Simulation summary

Compound & Symmetry & System & Functional & Remark & Result \\
\hline
first intermediate in the aqueous oxidation of the Ge-Si bond of Ge(SiH3)2(OH)-SiH3 (a cluster model of SiGe) by H2O2 with F⁻ & - & 3 further explicit waters, etchant at 1 mol/L, its parts already together, multistep oxidation; at this point: with the bond whole & B3LYP-D4/C-PCM & - & length of the Ge–Si bond to the leaving group 2.690 Å \\
beryllium-doped cubic BN (space group F-43m), 1.56% B-site substitution, 1.3×10²¹ cm⁻³ & - & periodic array of neutral dopants, at the undoped r2SCAN lattice, no spin-orbit coupling & r2SCAN & not checked against measurements & ΔE$_{VBM}$ (doped minus undoped, host cores aligned) 0.098 eV; band-unfolding weight of the VBM state 94 %; VBM weight on Be 1.5 %; doping-induced conduction band edge shift (aligned at the host cores) 0.059 eV; CBM spectral weight 99 %; percentage contribution of beryllium to the conduction band minimum (CBM) 0.6 % \\
a-SiO$_2$ surface at a coverage of 4.1 OH/nm² & - & band of the O-H stretch of hydrogen-bonded OH bonded to Si (one mode per cell) at the reacting site after the step O-H* + O-MoOCl3* → (O)2MoOCl2* + HCl (earlier: MoOCl4 binds at O-H and loses Cl as HCl), 1.5 nm² cell & r2SCAN+rVV10 & not checked against measurements; one small patch, and a learned potential made the glass; the product may have lower forms & integrated IR absorption intensity per cell, polarised along the surface normal 9.9 km/mol \\
a-InGaZnO (In:Ga:Zn = 10:1:1) & - & O atom (bonded to 3 In and 1 Zn; 2.67 Å from the defect) at an O vacancy (charge 0; the missing O was bonded to 2 In, 1 Ga and 1 Zn; nearest metals In at 1.4 Å, Ga at 1.7 Å, In at 2.5 Å, Zn at 2.6 Å and In at 3.5 Å) & r2SCAN & not checked against measurements; a learned potential made the glass; with the core hole its sign may differ & initial-state O 1s core-level binding energy shift relative to the O average in the defect-free film 0.03 eV; initial-state ΔBE(O 1s) vs. the same atom without the defect 0.28 eV \\
β-Si3N4(0001) with 6.0 F and 6.0 NH per nm² & - & one impact of a neutral 50 eV Ar atom, incident along the normal, on a line that passes 0.15 Å from H 0.7 Å above the top and 0.52 Å from N 0.2 Å below the top, slab at 0 K, depths below the host's highest atom, negative above it & r2SCAN molecular dynamics & one trajectory, not a mean & potential energy gain after 253.4 fs 13.42 eV; potential energy gain after 335 fs 11.96 eV \\
amorphous Na$_2$Si$_2$O$_5$ network & - & reaction Si-O + HF → Si-F + H-O of one molecule with one Si-O bond, at one 1.64 Å bond picked as typical, with the attacked Si bonded to 4 O, and the leaving O to 2 Si at an angle of 130° to the bond, with the molecule beside it, before it reacts & r2SCAN+rVV10 & a learned potential made the glass; other bonds change too & separation between the Si under attack and the departing O 1.64 Å; d(Si–F) between the attacked atom and the F from the molecule 2.84 Å; internuclear distance r from the transferred H to the F of the attacking molecule 1.16 Å; distance between the leaving O and the transferred H 3.40 Å \\
trigonal Ni-Al compound Ni$_2$Al$_3$ & P$\bar{3}$m1, No. 164 & manganese dopant on an aluminum site, the lowest of the inequivalent sites & RPBE on r2SCAN geometries & not checked against measurements & dissolution energy of Mn with elemental bulk Mn and Al as reference states 1.22 eV \\
initially clean Ru(0001) with 5.3 O atoms added per nm² & - & recoil ejection of Ru from the surface, kick along the outward normal to the Ru atom, which has 9 Ru-Ru and 2 Ru-O bonds to the surface and lies 1.21 Å below the highest atom, 0.76 nm² cell at 0 K & r2SCAN & this method missed its lab check on differences between elements' cohesive energies & ΔE for removal of neutral Ru to infinity (all atoms frozen) 8.72 eV \\
CoFe & Pm-3m & in tension along [110], other stresses relaxed & PBEsol & not checked against measurements; approximate; only a few wavevectors were tested & true stress at the onset of the first instability (elastic) 30.1 GPa; engineering strain at which the crystal first becomes unstable in tension 13.4 % \\
free-standing (101) slab of tetragonal (P42/nmc) ZrO$_2$ with 6 cation layers & - & indexed on a 3.6 × 3.6 × 5.2 Å cell, with 2 H2O taken up on each face, doped with 1 Ti for Zr per 45 Å² cell, dopants in the outermost cation layer & r2SCAN+rVV10 & not checked against measurements; sensitive to the arrangement of H; the k-mesh can miss a band edge & ionisation energy at the face closer to the dopants 7.11 eV; VBM depth below the far-side vacuum level 6.87 eV; electron affinity χ on the dopant side 3.42 eV; surface electron affinity on the side of the slab furthest from the dopant atoms 3.17 eV; theoretical electronic band gap (counting any surface states) 3.70 eV \\
reaction Ni(EtCp)* → Ni(cyclo[C(CHCH3)CHCHCHCH])* + H* on Al-terminated NiAl(100) & - & - & harmonic transition-state theory on RPBE//rev-vdW-DF2 & - & log₁₀ of the forward rate constant k$_f$ (s⁻¹) at 200 °C 1.6; log₁₀ of the forward rate constant k$_f$ (s⁻¹) at 300 °C 3.4; log₁₀ of the forward rate constant k$_f$ (s⁻¹) at 400 °C 4.7; log10 k$_b$ (s⁻¹ per site, unit coverages) at 300 °C 4.4 \\
cubic Pd & Fm$\bar{3}$m, No. 225 & in tension along [100], other stresses relaxed & RPBE & past the first instability in r2SCAN & true axial stress σ$_t$ under 37.5% tensile strain 20.4 GPa; true axial stress σ$_t$ under 40% tensile strain 20.2 GPa; true axial stress σ$_t$ under 42.5% tensile strain 19.9 GPa \\
InAlP$_2$ in the P-4m2 structure with 12.5% Mg occupancy of the Al sublattice (1.4×10²¹ cm⁻³) & - & ordered alloy, periodic array of neutral dopants, at the undoped r2SCAN lattice, no spin-orbit coupling & TASK on r2SCAN geometries & not checked against measurements & height of the conduction valley at 0.21 of the Γ-to-Z distance above the conduction band minimum in the pristine host 0.108 eV; doping-induced change in the energy of the electron valley at 0.21 along the Γ→Z line above the conduction band edge 0.019 eV; height of the R conduction valley above the conduction band minimum, undoped host 0.102 eV; change on doping in the energy of the conduction valley at R relative to the band edge -0.021 eV \\
amorphous Ta$_3$N$_5$ network & - & one N2 molecule, at one cell's lowest site, centred 2.73 Å from the nearest atom of the undisturbed glass, closest contact N to Ta 2.56 Å & r2SCAN on r2SCAN+rVV10 geometries & not checked against measurements; a learned potential made the glass; for the intact gas, which may also react with the glass & gas insertion energy E$_{ins}$ (w.r.t. the free gas, negative for binding) 0.26 eV \\
gas-phase oxidative addition Ir(EtCp)(CO) + SiH2Cl2 → IrH(SiHCl2)(EtCp)(CO) & - & - & r2SCAN-D4//ωB97X-D3(BJ) & the same calculation in ωB97M-V missed its lab check on activation energies; part of the path wasn't followed, so the barrier may be higher; a lower saddle may exist; strong spin-orbit coupling is left out & ΔH‡(298 K) for the triplet path, referenced to separated reactants -29.2 kJ mol⁻¹ \\
the gas-phase abstraction SiH(CH3)3 + NH2 → Si(CH3)3 + NH3 & - & - & ωB97X-D3(BJ) & - & Δ‡S at 298 K and 1 bar (doublet PES, referenced to separated reactants) -108.3 J/(mol K); zero-point vibrational energy contribution to the enthalpy of activation from separated reactants along the doublet path 1.0 kJ mol⁻¹ \\